Calculated properties

r²SCAN predicts that extra H atom at an interstitial site near the amorphous Al$_{2}$O$_{3}$/amorphous InGaZn$_{4}$O$_{7}$ interface (site in a-Al$_{2}$O$_{3}$ at 0.8 Å from interface no. 1, bound to 1 O in the +1 state and to 1 Ga in the -1 state) (remark: one site in one model; one charge is only metastable; includes a wider rearrangement of the stack; the same calculation in HSE06 missed its lab check) has an ε(+1/-1) − E$_{VBM}$, a-InGaZn$_{4}$O$_{7}$ of 2.09 eV. TASK predicts that extra O atom at an interstitial site near the amorphous HfO$_{2}$/amorphous InGaZn$_{4}$O$_{7}$ interface (2.8 Å into the amorphous InGaZn4O7 from interface 1, bonded to 1 In + 1 O + 1 Zn at charge +1, bonded to 1 Ga + 3 Zn at charge -2) (remark: one site in one model; the glass itself may hold the carrier; its depth differs with its charge; the same calculation in HSE06 missed its lab check) has an ε(0/-2) − E$_{VBM}$, a-InGaZn$_{4}$O$_{7}$ of 0.70 eV.